DFT results

When tetragonal Cu2 Li1 Na1 Se4 Ti1 (P-42m) is calculated with GGA-PBEsol (remark: doubtful: the cell and its end members may not have kept one structure), the enthalpy of mixing ΔH_mix from the P-43m end members NaCu₃TiSe₄ and NaLi₃TiSe₄ is -15.32 meV per atom.
When tetragonal Cu1 Li2 Na1 Se4 Ti1 (P-42m) is calculated with HSE (remark: doubtful: it includes the strain energy of another functional's geometry), the enthalpy of mixing ΔH_mix from the P-43m end members NaCu₃TiSe₄ and NaLi₃TiSe₄ is -5.001 meV per atom.